First-principles data

Tl3ReClF6 [P4/mbm]; r2SCAN meta-GGA; mean Bader basin volume (Tl): 29.6 Å³; mean Bader basin volume (Re): 11.5 Å³; mean Bader basin volume (Cl): 28.9 Å³; mean Bader basin volume (F): 15.1 Å³
Mg3PdZn2 [P4/mmm]; r2SCAN meta-GGA; mean Bader basin volume (Mg): 6.0 Å³; mean Bader basin volume (Pd): 27.9 Å³; mean Bader basin volume (Zn): 27.1 Å³
C3Ce2 [I-43d]; r2SCAN meta-GGA; mean Bader basin volume (Ce): 18.6 Å³; mean Bader basin volume (C): 12.3 Å³
Mg3RhRu2Sn3 [P-62m]; r2SCAN meta-GGA; mean Bader basin volume (Mg): 5.6 Å³; mean Bader basin volume (Ru): 22.9 Å³; mean Bader basin volume (Rh): 26.8 Å³; mean Bader basin volume (Sn): 22.6 Å³
ordered Hf0.5Ti1.5Al [P-3m1]; r2SCAN meta-GGA; mean Bader basin volume (Hf): 18.8 Å³; mean Bader basin volume (Ti): 13.6 Å³; mean Bader basin volume (Al): 22.0 Å³
Cr2W [Fd-3m]; r2SCAN meta-GGA; mean Bader basin volume (W): 16.9 Å³; mean Bader basin volume (Cr): 10.9 Å³
I5In4K [I4/m]; r2SCAN+rVV10; mean Bader basin volume (K): 22.4 Å³; mean Bader basin volume (In): 32.5 Å³; mean Bader basin volume (I): 52.2 Å³
CsO6PoSb [Imma]; r2SCAN meta-GGA; mean Bader basin volume (Cs): 35.5 Å³; mean Bader basin volume (Sb): 8.8 Å³; mean Bader basin volume (Po): 11.8 Å³; mean Bader basin volume (O): 14.8 Å³